According to r2SCAN+rVV10, SmSrKBr₆ (space group P3̄1c, #163) has a distance to the next valence band of 0.01 eV.
At the r2SCAN+rVV10 level, NbOTe₄Cl₄ (space group P1̄, #2) shows a distance to the next valence band of 0.00 eV.
At the r²SCAN level, Bi₂LaO₄At (space group P4/mmm, #123) shows a distance to the next valence band of 0.70 eV.
At the r2SCAN+rVV10 level, ordered BaTe₀.₇₅Se₀.₂₅ (space group Pmmm, #47) shows a distance to the next valence band of 0.00 eV.
At the r2SCAN+rVV10 level, C15H12Cl2N2O2 (space group P-1) shows a distance to the next valence band of 0.09 eV.
At the r²SCAN level, MgCaO₂ (space group Pmmn, #59) shows a distance to the next valence band of 0.00 eV.
At the r2SCAN+rVV10 level, Au₂BaTe₂S₆ (space group P1̄, #2) shows a distance to the next valence band of 0.12 eV.
According to r²SCAN, ScLiGeO₄ (space group Pnma, #62) has a distance to the next valence band of 0.00 eV.
According to r2SCAN+rVV10, AsPSe₃ (space group Ima2, #46) has a distance to the next valence band of 0.24 eV.
At the r2SCAN+rVV10 level, C₈H₁₂Cl₂N₆O₄ (space group C2/c, #15) shows a distance to the next valence band of 0.00 eV.
According to r2SCAN+rVV10, C₁₈H₁₈Cl₂N₂ (space group P2₁/c, #14) has a distance to the next valence band of 0.00 eV.
According to r²SCAN, AlBa₃O₄F (space group Pnma, #62) has a distance to the next valence band of 0.00 eV.
At the r2SCAN+rVV10 level, C₃H₃N₃O₂ (space group P2₁/c, #14) shows a distance to the next valence band of 0.00 eV.
According to r2SCAN+rVV10, Rb2CeCl4F2 (space group C2/m) has a distance to the next valence band of 0.07 eV.
At the r²SCAN level, Ga₂Se₃O₉ (space group P6₃/m, #176) shows a distance to the next valence band of 0.00 eV.
According to r2SCAN+rVV10, MgRb₂GeBr₆ (space group Fm3̄m, #225) has a distance to the next valence band of 0.49 eV.
According to r2SCAN+rVV10, BaSeF (space group C2/m, #12) has a distance to the next valence band of 0.27 eV.
At the r2SCAN+rVV10 level, SnAuYTe₃ (space group P2₁/m, #11) shows a distance to the next valence band of 0.18 eV.
At the r2SCAN+rVV10 level, Ce₃NaK₃S₈ (space group R3̄m, #166) shows a distance to the next valence band of 0.00 eV.
According to r2SCAN+rVV10, Nb₄RbBr₁₁ (space group Pmma, #51) has a distance to the next valence band of 0.00 eV.
According to r²SCAN, Nb₄SnBa₆O₁₈ (space group R3̄m, #166) has a distance to the next valence band of 0.00 eV.
According to r²SCAN, NbAlLi₄O₆ (space group C2, #5) has a distance to the next valence band of 0.02 eV.
At the r²SCAN level, MoAg₃O₃F₃ (space group R3, #146) shows a distance to the next valence band of 0.17 eV.
According to r²SCAN, VZnO₃F (space group P2₁/m, #11) has a distance to the next valence band of 0.00 eV.